DFT results

* BrF2K3 in Immm, orthorhombic: GGA-PBEsol lowest q = 0 optical phonon frequency ν_opt (minus sign if imaginary) 48.81 1/cm
* Pt-Cu-Al compound PtCu2Al in I-4m2, tetragonal: SevenNet-l3i5 (machine-learned potential) lowest q = 0 optical phonon frequency ν_opt (minus sign if imaginary) 93.47 1/cm
* HgZn4SeTe4 in R3m: PET-OMat-S+D3(BJ) (machine-learned potential) lowest q = 0 optical phonon frequency ν_opt (minus sign if imaginary) 21.05 1/cm
* Zr4ZnSb (zirconium zinc antimonide) in P4/mcc, tetragonal: GGA-PBEsol lowest q = 0 optical phonon frequency ν_opt (minus sign if imaginary) 68.81 1/cm
* H2Rb2Te in C2/c, monoclinic: PET-OMAD-S (machine-learned potential) lowest q = 0 optical phonon frequency ν_opt (minus sign if imaginary) -183.9 1/cm
* RhAu3Cu4 in C2/m: PET-MAD-S 1.6 (machine-learned potential) lowest q = 0 optical phonon frequency ν_opt (minus sign if imaginary) 67.68 1/cm
* Ti2GaC (titanium gallium carbide) in R-3m, rhombohedral: PET-MAD-S 1.6 (machine-learned potential) lowest q = 0 optical phonon frequency ν_opt (minus sign if imaginary) 136.3 1/cm
* TiCo8 in I4/mmm: GGA-PBEsol lowest q = 0 optical phonon frequency ν_opt (minus sign if imaginary) 158.2 1/cm
* PS4Sc5 in Immm, orthorhombic: MACE-MPA-0 (machine-learned potential) lowest q = 0 optical phonon frequency ν_opt (minus sign if imaginary) 94.00 1/cm
* Y2Sb in I4/mmm: GGA-PBEsol lowest q = 0 optical phonon frequency ν_opt (minus sign if imaginary) 73.32 1/cm
* MgGeN2 in I-42d: GGA-PBEsol lowest q = 0 optical phonon frequency ν_opt (minus sign if imaginary) 248.8 1/cm
* Ag-Ga compound Ag8Ga in I4/mmm, tetragonal: SevenNet-l3i5 (machine-learned potential) lowest q = 0 optical phonon frequency ν_opt (minus sign if imaginary) 67.24 1/cm
* AgCl6CsTe in P312, trigonal: GGA-PBEsol lowest q = 0 optical phonon frequency ν_opt (minus sign if imaginary) 18.45 1/cm
* F7In3Se in P3m1, trigonal: PET-MAD-S 1.6+D3(BJ) (machine-learned potential) lowest q = 0 optical phonon frequency ν_opt (minus sign if imaginary) 51.25 1/cm
* Mg-Rh-Cu-In compound Mg3RhCu2In3 in P-62m, hexagonal: MACE-MPA-0 (machine-learned potential) lowest q = 0 optical phonon frequency ν_opt (minus sign if imaginary) 38.27 1/cm
* V-Ir compound V11Ir in Immm, orthorhombic: SevenNet-0 (machine-learned potential) lowest q = 0 optical phonon frequency ν_opt (minus sign if imaginary) 57.77 1/cm